{"compound": "bare NiSi(010), in the setting Pnma, whose b is the shortest axis", "system": "surface Si atom (bonded to 4 Ni and Si, and to B of the adsorbate; 0.2 Å above the adsorbate-free surface's top heavy atom) beside intact adsorbed BCl3, coverage 0.89 per nm²", "method": "r2SCAN ΔSCF on r2SCAN+rVV10 geometries", "remark": "its lab check passed, but had no case like this; the thin slab distorts; the surface is metastable, as it has a lower form; at best metastable, as a reacted form is lower", "Si 2p3/2 core-level binding energy (CLBE, Fermi-level reference, aligned to one measured peak) [eV]": 99.00, "Si 2p3/2 core-level shift with respect to the substrate line [eV]": -0.57, "initial-state component of the Si 2p3/2 binding energy shift with respect to the substrate line [eV]": -0.61, "relaxation contribution to the Si 2p3/2 chemical shift with respect to the substrate peak [eV]": 0.04}
{"compound": "bare Si(100) in the p(2×2) buckled-dimer reconstruction", "system": "surface Si atom (bonded to 3 Si, and to Cl of the adsorbate; 0.4 Å below the adsorbate-free surface's top heavy atom; one of 2 alike) beside intact adsorbed TaCl5, coverage 0.85 per nm²", "method": "r2SCAN ΔSCF on r2SCAN+rVV10 geometries", "remark": "its lab check passed, but had no case like this; partly dissociated, with a bond stretched by over 18%; at best metastable, as a reacted form is lower", "BE(Si 2p3/2) relative to E_vac of the surface prior to adsorption (single-line experimental calibration) [eV]": 105.04, "Si 2p3/2 core-level shift with respect to the substrate line [eV]": 0.80, "initial-state component of the Si 2p3/2 binding energy shift with respect to the substrate line [eV]": 0.78, "relaxation contribution to the Si 2p3/2 chemical shift with respect to the substrate peak [eV]": 0.02}
{"compound": "(0001) surface of β-Si3N4 with NH2 and NH coverages of 6.0 and 6.0 nm⁻²", "system": "surface Si atom (bonded to 3 N, and to Si of the adsorbate; 1.4 Å below the adsorbate-free surface's top heavy atom) beside reacted SiF2 (turned into F2H2NSi (with NH2 from the slab, on Si)), coverage 0.67 per nm²", "method": "HSE06 ΔSCF on r2SCAN+rVV10 geometries", "remark": "its lab check passed, but had no case like this; other products may be lower", "BE(Si 2p3/2) relative to E_vac of the surface prior to adsorption (single-line experimental calibration) [eV]": 104.47, "Si 2p3/2 core-level shift with respect to the substrate line [eV]": -0.21}
{"compound": "clean Si-Co-Si trilayer-terminated CoSi2(111)", "system": "surface Si atom (bonded to 3 Co, and to S of the adsorbate; 0.2 Å above the adsorbate-free surface's top heavy atom) beside adsorbed atomic S, coverage 0.91 per nm²", "method": "RPBE ΔSCF on r2SCAN+rVV10 geometries", "remark": "its lab check passed, but had no case like this; a bond of the surface opens", "Si 2p3/2 core-level binding energy (CLBE, Fermi-level reference, aligned to one measured peak) [eV]": 99.34, "Si 2p3/2 core-level shift with respect to the substrate line [eV]": -0.15}
{"compound": "pristine am-InGaZnO4 surface", "system": "Si atom (in Cl5Si2; bonded to 2 Cl and Si, and to O of the surface) of reacted Si2Cl6 (split into Cl5Si2 (on O and Zn) and Cl (on Ga)), coverage 0.86 per nm²", "method": "r2SCAN ΔSCF on r2SCAN+rVV10 geometries", "remark": "its lab check passed, but had no case like this; one small patch, and a learned potential made the glass; other products may be lower", "BE(Si 2p3/2) relative to E_vac of the surface prior to adsorption (single-line experimental calibration) [eV]": 108.26}
{"compound": "pristine Ru(0001)", "system": "Si atom (bonded to 3 H and N) of intact adsorbed SiH3(NiPr2), coverage 0.99 per nm²", "method": "RPBE ΔSCF on r2SCAN+rVV10 geometries", "remark": "its lab check passed, but had no case like this; at best metastable, as a reacted form is lower; the hole is probably overscreened in this small cell; a charge-transfer final state, so the main line may lie higher", "Si 2p3/2 core-level binding energy (CLBE, Fermi-level reference, aligned to one measured peak) [eV]": 101.05}
{"compound": "OH-terminated amorphous Al2O3 (7.2 OH nm⁻²)", "system": "Si atom (bonded to 2 H, and to O of the surface) of intact adsorbed SiH2, coverage 0.90 per nm²", "method": "PBEsol ΔSCF on r2SCAN+rVV10 geometries", "remark": "its lab check passed, but had no case like this; one small patch, and a learned potential made the glass; the surface is metastable, as it has a lower form; at best metastable, as a reacted form is lower; a bond of the surface opens", "BE(Si 2p3/2) relative to E_vac of the surface prior to adsorption (single-line experimental calibration) [eV]": 105.18}
{"compound": "clean C54-TiSi2(001) slab", "system": "surface Si atom (bonded to 3 Si and 4 Ti, and to Al of the adsorbate; 0.6 Å below the adsorbate-free surface's top heavy atom) beside intact adsorbed AlMe2(OiPr), coverage 0.64 per nm²", "method": "r2SCAN ΔSCF on r2SCAN+rVV10 geometries", "remark": "its lab check passed, but had no case like this; the thin slab distorts; the surface is metastable, as it has a lower form; a bond of the surface opens", "Si 2p3/2 core-level binding energy (CLBE, Fermi-level reference, aligned to one measured peak) [eV]": 98.94, "Si 2p3/2 core-level shift with respect to the substrate line [eV]": -0.03, "initial-state component of the Si 2p3/2 binding energy shift with respect to the substrate line [eV]": -0.15, "relaxation contribution to the Si 2p3/2 chemical shift with respect to the substrate peak [eV]": 0.12}
{"compound": "α-quartz SiO2(0001) with 9.7 F per nm²", "system": "surface Si atom (bonded to 4 O; 3.0 Å below the surface's top heavy atom; one of 7 alike)", "method": "r2SCAN ΔSCF on r2SCAN+rVV10 geometries", "remark": "its lab check passed, but had no case like this", "Si 2p3/2 binding energy (referenced to the vacuum level, calibrated to one measured line) [eV]": 109.80, "Si 2p3/2 core-level shift with respect to the substrate line [eV]": 0.12, "initial-state component of the Si 2p3/2 binding energy shift with respect to the substrate line [eV]": 0.01, "relaxation contribution to the Si 2p3/2 chemical shift with respect to the substrate peak [eV]": 0.11}
{"compound": "gaseous silicon tetraiodide (SiI4)", "system": "Si atom (bonded to 4 I), isolated molecule", "method": "r2SCAN ΔSCF on r2SCAN+rVV10 geometries", "Si 2p3/2 binding energy (referenced to the vacuum level, calibrated to one measured line) [eV]": 108.79, "Si 2p3/2 core-level shift with respect to Si bound to 4 H atoms in gaseous SiH4 [eV]": 1.69, "Si 2p3/2 BE shift, initial-state part (reference: Si bonded to 4 H in gas-phase SiH4) [eV]": 3.38, "Si 2p3/2 final-state shift (screening part only) vs. Si bonded to 4 H in SiH4(g) [eV]": -1.69}
{"compound": "pristine Ir(111)", "system": "Si atom (in Cl3Si; bonded to 3 Cl, and to Ir of the surface) of reacted Si2Cl6 (split into Cl2Si (on Ir), Cl3Si (on Ir) and Cl (on Ir)), coverage 0.98 per nm²", "method": "PBEsol ΔSCF on r2SCAN+rVV10 geometries", "remark": "its lab check passed, but had no case like this; other products may be lower", "Si 2p3/2 core-level binding energy (CLBE, Fermi-level reference, aligned to one measured peak) [eV]": 101.32}